Computed values

rVV10 run on AlHgSBr (P3m1) finished: direction-averaged hole mass mh (harmonic mean) = 0.607 m₀, G_Hill = 11.23 GPa, VRH Young's modulus = 29.04 GPa, C11 = 66.20 GPa, C12 = 20.64 GPa